rSCAN run on ordered Hf0.25Zr0.75C (#221), at the lattice parameters of HfNb3C4 finished: calculated band gap = 0.00 eV
rVV10 run on InGa2Te2Se (#8), biaxial ε∥ = +1.5%, (001) plane finished: calculated band gap = 0.39 eV
rev-vdW-DF2 run on In2Al2PSb3 (P3m1) finished: calculated band gap = 0.00 eV
DD-r2SCANH run on SiO2 (Ibam) finished: calculated band gap = 10.41 eV [measured: SiO2 (phase not stated): band gap = 9.0 eV (300 K)]
optB86b-vdW run on Ti2Ir2NiCuAl2 (#115) finished: calculated band gap = 0.00 eV
LAK run on CaRuPtSi2 (I-4m2) finished: calculated band gap = 0.00 eV
HSE06 run on Ag2Si (P4/nmm) finished: calculated band gap = 0.00 eV
HISS run on Sn2PbGeSe2Te2 (#6), biaxial ε∥ = -0.8%, (001) plane finished: calculated band gap = 0.46 eV
HSE12+SOC run on W5NbRh2 (#115) finished: calculated band gap = 0.00 eV
DD-RSH-CAM run on SrZn2F6 (#162), +2% strain applied along the [1-100] axis finished: calculated band gap = 11.66 eV
HSE06 run on Cs2KInBr4 (#10), pressure: 1.5 GPa finished: calculated band gap = 3.59 eV
B3LYP run on AgInGa4TeS3Se4 (#8) finished: calculated band gap = 1.62 eV
AK13 run on MgPbSn2Te4 (#10), biaxial ε∥ = +3%, (001) plane finished: calculated band gap = 0.42 eV
r2SCAN0 run on Ba4PBiO (#107) finished: calculated band gap = 2.03 eV
r2SCAN+rVV10 run on NaRbBi2S4 (C2) finished: calculated band gap = 1.78 eV
LDA run on H4NF (#186) finished: calculated band gap = 6.07 eV